Simulation summary

r2SCAN predicts that Zr32BC24N7 (space group Pmmm) has an average volume per atom of 13 Å^3/atom.